Calculated properties

formula & method & remark & forward activation barrier from the adsorbed reactant [eV] \\
\hline
decomposition of adsorbed CH$_2$C(C)CCCH to adsorbed CH$_2$C(C)C and adsorbed CHC on the Ru(10-15) surface & r2SCAN+rVV10//rev-vdW-DF2 & the same calculation in rev-vdW-DF2 missed its lab check & 1.05 \\